DFT results

[r2SCAN meta-GGA] L12 Fe3Ga (Pm-3m), Nb substituting for Ga, 1 in 8: density of states within about 0.4 eV of the Fermi level = 0.561 states/eV per atom, spin polarisation near the Fermi level = -42.90 %, net spin moment of the cell = 56.19 μB, largest spin moment on one atom = 2.519 μB
[r2SCAN meta-GGA] NiAgAl2 (P4/mmm, tetragonal), neutral point defect Ni_Ag, 32-atom simulation cell: density of states within about 0.4 eV of the Fermi level = 0.294 states/eV per atom
[HISS+SOC] TiPdGe (P-62m, hexagonal): density of states within about 0.4 eV of the Fermi level = 0.302 states/eV per atom
[BEEF-vdW] La5Sb3Br (P6_3/mcm, hexagonal), neutral point defect H_i, 36-atom simulation cell: density of states within about 0.4 eV of the Fermi level = 0.827 states/eV per atom
[rev-vdW-DF2] CaNbSi2O7 (C2, monoclinic), neutral point defect H_i, 33-atom simulation cell: density of states within about 0.4 eV of the Fermi level = 0.501 states/eV per atom
[r2SCAN meta-GGA] MoAl4 (Cm), Bi atom occupying an Al lattice site (site 1 of 7), 2.08% Bi: density of states within about 0.4 eV of the Fermi level = 0.269 states/eV per atom
[r2SCAN meta-GGA] Ba5Rh2Au (Fmmm, orthorhombic), point defect Ni_Au, 1 out of 4: density of states within about 0.4 eV of the Fermi level = 0.658 states/eV per atom
[TASK] MoPt2Si3 (Pmc2_1, orthorhombic): density of states within about 0.4 eV of the Fermi level = 0.190 states/eV per atom
[r2SCAN meta-GGA] VSnSe4, point defect S_Se (next to 2 Sn and 1 V) in a sheet, 4.17% S doping (remark: doubtful: the cells may differ in a second way, such as a distortion that only some of them made, so their differences needn't come from the stated change): density of states within about 0.4 eV of the Fermi level = 0.332 states/eV per atom, spin polarisation near the Fermi level = 47.68 %, largest spin moment on one atom = 1.558 μB
[BEEF-vdW] Pd4In3 (R-3, rhombohedral), point defect Sn_In, 1 out of 12: density of states within about 0.4 eV of the Fermi level = 0.348 states/eV per atom
[MGGAC] Ti5GaSi2 (I4/mcm), neutral Ga vacancy, 32-atom cell: density of states within about 0.4 eV of the Fermi level = 1.085 states/eV per atom
[HSE06 hybrid DFT] TlAuSe (C2/m), Sb substituting for Se, 1 in 12: density of states within about 0.4 eV of the Fermi level = 0.093 states/eV per atom
[r2SCAN+D3(BJ)-ATM] Ca3ZnAl3Sn2 (P31m, trigonal), point defect In_Sn, 1 out of 12: density of states within about 0.4 eV of the Fermi level = 0.319 states/eV per atom
[HSE06 hybrid DFT] Ba5Ga2Al3Sn (P-6m2, hexagonal), point defect Cd_Ga, 25% Cd doping: density of states within about 0.4 eV of the Fermi level = 0.303 states/eV per atom
[HSE06 hybrid DFT] HfTi6SiC4 (P-6m2, hexagonal), point defect Ag_Ti (site 2 of 3), 1 out of 24: density of states within about 0.4 eV of the Fermi level = 0.317 states/eV per atom
[DFT (PBEsol)] La2FeO4 (I4/mmm, tetragonal): density of states within about 0.4 eV of the Fermi level = 0.338 states/eV per atom, spin polarisation near the Fermi level = -51.65 %, largest spin moment on one atom = 2.474 μB